DFT results

At the HSE06 hybrid DFT level, the Hᵢ-P_Si associate in 4H-SiC (4H polytype, charge +1, spin 1/2, on the hexagonal site of Si, about C3v symmetry, nucleus: Si with 4 C at 1.87 to 1.92 Å, 3.15 Å from the atom with the most spin, mean of 6 alike) (remark: this charge is never the stable one) shows a spin density integrated over the atom's Voronoi cell of 0.011 electrons, a Ns↑ − Ns↓ in the atom's PAW sphere of 0.001 electrons, a p-orbital spin population in the atom's PAW sphere of 0.004 electrons and a d-orbital spin population in the atom's PAW sphere of 0.001 electrons. According to DD-PBE0 on HSE06 geometries, Se on Si's site next to a vacancy of Si in diamond cubic Si in Fd-3m (charge +1, spin 1/2, about Cs symmetry, nucleus: Si with 4 Si at 2.34 to 2.38 Å, 5.92 Å from the atom with the most spin, mean of 2 alike) has a spin density integrated over the atom's Voronoi cell of 0.024 electrons. At the PBEsol on HSE06 geometries level, S_N in β-Si₃N₄ (charge -2, spin 1/2, on the N site with 3 Si at a mean 1.74 Å, about C1 symmetry, nucleus: Si with 3 N at 1.80 to 1.87 Å, 1 S at 2.22 Å and 1 Si at 2.44 Å, 2.87 Å from the atom with the most spin) (remark: this charge is never the stable one) shows a spin density integrated over the atom's Voronoi cell of 0.119 electrons. According to PBEsol on HSE06 geometries, Coᵢ in monoclinic HfO₂ in P2₁/c (charge +1, spin 1, about Ci symmetry, nucleus: Hf with 7 O at 2.03 to 2.27 Å, 4.7 Å from the atom with the most spin, mean of 2 alike) has a spin density integrated over the atom's Voronoi cell of 0.003 electrons. At the DD-PBE0 on HSE06 geometries level, the N_O-N_O associate in α-quartz SiO₂ in P3₂21 (charge +1, spin 1/2, about C1 symmetry, nucleus: Si with 3 O at 1.58 to 1.61 Å and 1 N at 1.81 Å, 1.81 Å from the atom with the most spin) shows a spin density integrated over the atom's Voronoi cell of 0.003 electrons. At the PBEsol on HSE06 geometries level, interstitial Fe in zinc-blende SiGe in F-43m (an ordered alloy, charge +1, spin 3/2, about C3v symmetry, nucleus: Si with 4 Ge at 2.38 to 2.44 Å and 1 Fe at 2.50 Å, 2.5 Å from the atom with the most spin) shows a spin density integrated over the atom's Voronoi cell of 0.038 electrons.